DFT results

When a neutral V_Ag center in LaNiAgSi2 (P4/nmm, #129) (relative to the pure elements, supercell of 30 atoms) is calculated with N12 (remark: doubtful: it includes the strain energy of another functional's geometry), the defect formation energy is 2.18 eV.

We ran HISS on the (100) surface of Mg2CdZn2Se5 (I-4m2) (8.2 Å film) and found that its calculated band gap is 3.21 eV.

When the (110) surface of RhPdZnGa (F-43m) (17.0 Å film) is calculated with DFT (r2SCAN), the work function is 4.89 eV.

We ran DFT (r2SCAN) on a Ga_Sn center (site 4 of 6) in Sn6Ge5Si (P3m1, #156) (on 1 of 24 sublattice sites) and found that its lattice constant a is 4.279 Å, its lattice constant c is 21.44 Å, its mean distance from the doped site to its 4 nearest neighbours is 2.557 Å and its change in volume per atom is -1.147 %.